DFT results

## BiCuF6 in P-31c
r2SCAN results
calculated least direct gap: 1.03 eV

## Te2SO7 in Pmn21
HSE06 results
calculated least direct gap: 5.01 eV

## EuBiSe2F in P4/nmm
r2SCAN results
magnetic moment: 1.36 μB per atom

## mercury telluride in P2/c
r2SCAN+rVV10 results
density: 8.79 g/cm³
cohesive energy: 1.75 eV/atom
experiment: HgTe (F-43m): density 8.17 g/cm³, cohesive energy 295 kJ/mol (heats of formation)